Calculated properties

Crystal; Space group; Case; Method; Result
Fe5Si; C2/m; spins ferromagnetic; DFT (r2SCAN); "density of states within about 0.2 eV of the Fermi level 0.530 states/eV per atom; spin polarisation near the Fermi level -30.78 %; largest spin moment on one atom 2.699 μB"
ScGe2BiS5; No. 160; -; DFT (LDA); density of states within about 0.2 eV of the Fermi level 0.257 states/eV per atom
Cu2Au6In; Immm; -; DFT (PBEsol); density of states within about 0.2 eV of the Fermi level 0.307 states/eV per atom
hexagonal WC; P-6m2; -3% uniaxial strain along [11-20]; DFT (LDA); density of states within about 0.2 eV of the Fermi level 0.116 states/eV per atom